Calculated properties

1. YSc2InN4 (space group I-4m2): DFT-PBE a 4.674 angstrom, length of lattice vector c 9.328 angstrom
2. SnSi5(100) slab (space group I-4m2, tetragonal), 4.0 Å layer with hydrogen surface passivation: DFT-PBEsol slab thickness between the outermost non-H nuclei 2.146 angstrom, shortest distance between non-H atoms 2.335 angstrom
3. BaAl2P2 (space group P63/mmc, hexagonal), As substitutional on P (AsP), 1 in every 12 substituted: DFT-PBE substitution energy 0.13 eV
4. TaVN (space group P4/nmm, tetragonal): DFT-PBE a 3.070 angstrom, length of lattice vector c 7.469 angstrom, calculated density 11.60 g/cm3, average nearest-neighbor distance 2.137 angstrom, shortest interatomic distance d_min 2.110 angstrom